Within HSE06, Cu4In3Bi in Pmm2 is found to have a density of electronic states g(E) within roughly 0.4 eV on either side of the Fermi level of 0.326 states/eV per atom.
Within GGA-PBEsol, monoclinic Ag<sub>5</sub>AuY<sub>6</sub> in P2/m, monoclinic is found to have a density of electronic states g(E) within roughly 0.4 eV on either side of the Fermi level of 0.759 states/eV per atom.
orthorhombic Rh<sub>2</sub>Si in Pnma, orthorhombic was studied in HSE06, where its density of electronic states g(E) within roughly 0.4 eV on either side of the Fermi level equals 0.477 states/eV per atom.
orthorhombic Ir<sub>3</sub>Ru<sub>2</sub>NiBa<sub>3</sub>As<sub>6</sub> in F222, orthorhombic was studied in GGA-PBEsol, where its density of electronic states g(E) within roughly 0.4 eV on either side of the Fermi level equals 0.579 states/eV per atom.